hybrid DFT (HSE06) gives tetragonal AuCu2AsTe4 [No. 121] (at the lattice parameters of AgCu2AsTe4) an electronic density of states near the Fermi level (within about 0.2 eV) of 0.072 states/eV per atom.